- TaTiPd$_4$Zn$_2$ intermetallic (space group Cmmm, no. 65): DFT (LDA) (remark: doubtful: it includes the strain energy of another functional's geometry) mixing enthalpy with respect to I4/mmm TiPd$_2$Zn and I4/mmm TaPd$_2$Zn -0.837 meV per atom